First-principles data

PBEsol run on elemental rhodium [#225], Sn randomly substituted for Rh, concentration of 12.0 per 100 host sites finished: typical Sn–Sn nearest-neighbor distance = 3.00 Å, typical nearest-neighbor distance from Sn to Rh = 2.66 Å, typical Rh–Rh nearest-neighbor distance = 2.64 Å